Q: What does GGA-PBEsol give for a neutral Al vacancy in LiAlS2 [R3m] (28-atom cell)?
A: The average outward movement of the atoms coordinating the defect site is 0.014 angstrom and the largest displacement of a host atom is 1.719 angstrom.